First-principles data

Calculations on MnFeCo3Ni3 (P-4m2, tetragonal) with MEAM (force field) yield a mean atomic volume of 11.3 Å³ per atom. With DFT-PBE, we obtain for Ni3S2 (R32) (+3.6% biaxial strain in the (11-20) plane, other dimensions held) an average nearest-neighbor distance ⟨dNN⟩ of 2.293 angstrom, a distance from nickel to the closest atom in its first coordination shell of 2.291 angstrom and a maximum first-shell bond length around nickel of 2.621 angstrom.